Compound  Space group  System  Method  Remark  ¹⁷O principal hyperfine coupling constant (smallest in magnitude) [MHz]  Intermediate-magnitude principal value of the ¹⁷O hyperfine tensor [MHz]  Principal component of A(¹⁷O) with the largest absolute value [MHz]  A_iso^core(¹⁷O) [MHz]
bixbyite In2O3  Ia-3  Ca on In's site, charge +1, spin 1, on the In site with 6 O at a mean 2.18 Å, about Ci symmetry, nucleus: O with 4 In at 2.12 to 2.25 Å, 2.73 Å from the atom with the most spin, mean of 2 alike  HSE06  a lower, rearranged state exists  3.78  4.04  -18.2  6.35
β-trisilicon tetranitride  -  oxygen-aluminum pair (O_{i}–Al_{Si}), charge +1, spin 1, about C1 symmetry, nucleus: O with 1 N at 1.45 Å and 1 Al at 1.92 Å, part of the defect, 3.63 Å from the atom with the most spin  HSE06  -  17.4  18.8  -90.4  31.3
m-hafnium(IV) oxide  -  oxygen-hydrogen pair (O_{i}–H_{i}), charge 0, spin 1/2, about C1 symmetry, nucleus: O with 3 Hf at 2.03 to 2.11 Å, 2.35 Å from the atom with the most spin  HSE06  this charge is never the stable one  -12.4  -12.8  -51.4  10.7
rutile (titanium(IV) oxide)  -  titanium-site vacancy (V_{Ti}), charge -3, spin 1/2, about C1 symmetry, nucleus: O with 2 Ti at 1.98 to 1.99 Å, with the most spin  HSE06  this charge is never the stable one  81.4  83.3  -298  110
indium gallium zinc oxide (InGaZnO4)  P2/m  substitutional iron on the gallium site (Fe_{Ga}), Ga and Zn ordered in rows, charge +1, spin 2, about Cs symmetry, nucleus: O with 1 Fe at 1.89 Å, 1 Ga at 1.92 Å and 1 Zn at 2.02 Å, 1.89 Å from the atom with the most spin, mean of 2 alike  HSE06  -  -11.4  -11.9  -16.7  4.24
m-zirconium(IV) oxide  -  substitutional copper on the zirconium site (Cu_{Zr}), charge +2, spin 3/2, about C1 symmetry, nucleus: O with 1 Cu at 1.84 Å and 2 Zr at 2.36 to 2.42 Å, with the most spin  HSE06  a lower, rearranged state exists; the ground state is unsure  21.2  22.5  -107  39.6
α-quartz SiO2  P3221  Se on O's site, charge +1, spin 1/2, about C1 symmetry, nucleus: O with 2 Si at 1.62 Å, 2.88 Å from the atom with the most spin  HSE06  -  -7.84  -7.89  -19.7  2.89
sapphire (aluminum(III) oxide)  -  substitutional silicon on the aluminum site (Si_{Al}), charge 0, spin 1/2, about C3 symmetry, nucleus: O with 4 Al at 1.86 to 1.98 Å, 4.15 Å from the atom with the most spin, mean of 3 alike  HSE06  this charge is never the stable one  -6.26  -6.28  -7.70  0.19
β-gallium sesquioxide  -  vacancy-aluminum pair (V_{Ga}–Al_{Ga}), charge -1, spin 1, on the Ga site with 4 O at a mean 1.84 Å and the Ga site with 4 O at a mean 1.84 Å, about C2h symmetry, nucleus: O with 2 Ga at 1.97 Å, with the most spin, mean of 2 alike  HSE06  -  43.2  44.4  -159  57.9
Si2N2O  Cmc21  F on O's site next to a vacancy of N, charge +1, spin 1/2, about C1 symmetry, nucleus: O with 2 Si at 1.61 to 1.63 Å, 1.61 Å from the atom with the most spin  HSE06  this charge is never the stable one  -15.1  -15.7  -34.3  4.67
zinc monoxide (ZnO)  -  vacancy-vacancy pair (V_{Zn}–V_{O}), charge +1, spin 1/2, about C1 symmetry, nucleus: O with 3 Zn at 1.99 to 2.00 Å, with the most spin  HSE06  -  69.5  69.7  -303  107
hafnium(IV) silicate (HfSiO4)  I4_1/amd  hydrogen-hydrogen pair (H_{i}–H_{i}), charge -1, spin 1/2, about C2 symmetry, nucleus: O with 1 Si at 1.64 Å and 2 Hf at 2.12 to 2.31 Å, 1.98 Å from the atom with the most spin, mean of 2 alike  HSE06  this charge is never the stable one  -15.9  -16.1  -42.0  6.79
hafnium zirconate (HfZrO4)  Pc  substitutional germanium on the hafnium site (Ge_{Hf}), polar orthorhombic phase, Hf and Zr in alternate (001) planes, charge -1, spin 1/2, about C1 symmetry, nucleus: O with 2 Zr at 2.12 to 2.19 Å, 1 Hf at 2.20 Å and 1 Ge at 2.31 Å, 2.31 Å from the atom with the most spin  HSE06  this charge is never the stable one  -63.7  -63.7  -103  9.94
alpha-quartz GeO2  P3121  N on O's site, charge 0, spin 1/2, about C1 symmetry, nucleus: O with 2 Ge at 1.74 to 1.75 Å, 2.98 Å from the atom with the most spin  HSE06  -  2.93  3.01  -6.90  2.56
cassiterite (tin(IV) oxide)  -  substitutional iron on the tin site (Fe_{Sn}), charge -1, spin 5/2, about D2h symmetry, nucleus: O with 3 Sn at 2.05 to 2.07 Å, 4.67 Å from the atom with the most spin, mean of 2 alike  HSE06  -  -1.05  -1.09  -1.82  0.13